{"compound": "IrCoGa2", "space_group": "P4/mmm", "method": "MACE-MPA-0 (machine-learned potential)", "modulus of rigidity (Hill average) [GPa]": 65.28, "aggregate Young's modulus Y (VRH) [GPa]": 177.1, "elastic stiffness constant C11 [GPa]": 269.6, "elastic stiffness constant C12 [GPa]": 167.7, "elastic stiffness constant C13 [GPa]": 177.4, "elastic stiffness constant C33 [GPa]": 269.4}
{"compound": "Ba2CaMgCd2P2As2", "space_group": "Cm", "method": "r2SCAN", "cell volume per atom [Å³/atom]": 26.4}
{"compound": "LaSn2NbO6", "space_group": "R-3", "method": "PBEsol", "theoretical band gap E_g [eV]": 2.01}
{"compound": "Al4CeGa2Ir", "space_group": "P4/mmm, no. 123", "system": "[110], [001] shear strain component = +6.75%", "method": "optB88-vdW", "electronic DOS in a window of about ±0.2 eV centered on the Fermi energy [states/eV per atom]": 1.033}
{"compound": "CaS2Sn", "space_group": "P4/mmm, no. 123", "method": "PET-OMat-S (machine-learned potential)", "lowest ω_opt(Γ) (< 0 if imaginary) [cm-1]": -61.98}
{"compound": "HfTa", "space_group": "Pm-3m, no. 221", "method": "PBEsol", "remark": "without LO-TO splitting", "maximum zone-center phonon frequency (no LO-TO splitting) [cm-1]": 143}
{"compound": "C4H20Cl6Ir2O6", "space_group": "P-1, no. 2", "system": "uniaxially strained by -1.5% along [100]", "method": "optB88-vdW", "theoretical direct band gap [eV]": 2.137}
{"compound": "Ti2V4MoWC4", "space_group": "Cm", "method": "PBEsol", "cell volume per atom [Å³/atom]": 11.5}
{"compound": "monoclinic indium orthotantalate", "method": "r2SCAN", "transverse wave speed c_T in a polycrystalline solid [km s⁻¹]": 3.051, "Debye characteristic temperature from elastic data [K]": 442.6}
{"compound": "LaRuPbSi", "space_group": "P21/m", "system": "+1% uniaxial strain along [010]", "method": "HSE06", "cell volume per atom [Å³/atom]": 22.2}
{"compound": "CaSnO3", "space_group": "R-3", "method": "M08-SO", "theoretical direct band gap [eV]": 7.680, "median optical transition energy [eV]": 13.71}
{"compound": "SeSn2Te", "system": "atomically thin sheet", "method": "HSE12s", "remark": "doubtful", "effective mass of electrons [m_e]": 0.16}